Simulation summary

Ru in P63/mmc, Ni on Ru's site, 96-site supercell / r²SCAN / Bader charge on Ni: 0.02 e / minimum Ni-Ru distance: 2.63 Å / displacement of Ni from the ideal lattice site: 0.00 Å / CN(Ni): 12 / relaxation volume ΔV_rel: -2.4 Å³ / isotropic elastic dipole P_iso: -5.0 eV
bare Ni(111), surface Ni atom (bonded to 9 Ni, and to N of the adsorbate; 0.1 Å above the adsorbate-free surface's top heavy atom; one of 4 alike) beside the adsorbed product of the step N2H4 → NH2* + NH2* (N2H4 dissociates at its N-N bond), coverage 1.20 per nm² / r²SCAN on r²SCAN+rVV10 geometries (remark: the product may have lower forms) / Q_Bader of Ni (ground state): 0.18 e / Q_Bader of Ni (final state, incl. core-hole charge): 0.29 e / local spin magnetic moment on Ni in the ground state: 0.71 μ_B / m_spin at the Ni site (core hole present): 0.00 μ_B
an extra Ni atom in amorphous WO3, charge +2, mean over cells / r²SCAN (remark: a learned potential made the glass) / Bader charge of Ni at the start of migration: 1.44 e / N↑ − N↓ in the initial state of migration: 2 μ_B / NN distance of Ni (initial state, IS, of the migration path): 1.92 Å / strain energy of the glass in the initial state of migration: 1.59 eV
added Ni atom in a-Hf2Si2O5N2, charge +3, mean over cells' lowest sites / r²SCAN (remark: a learned potential made the glass; charge or spin leaves the guest in some cells) / Bader charge of Ni: 1.29 e / M_tot: 1 μ_B